Q: What does DFT-r2SCAN give for Ca₃In₃Ga (#12) (remark: metallic, and in good metals electrons carry most of the heat)?
A: The bulk/shear modulus ratio is 1.89, the longitudinal sound velocity is 3.91 km/s, the transverse sound velocity is 2.18 km/s, the average elastic wave velocity v_m is 2.43 km/s, the T_Debye is 238 K and the κ_ph,min is 0.50 W/(m K).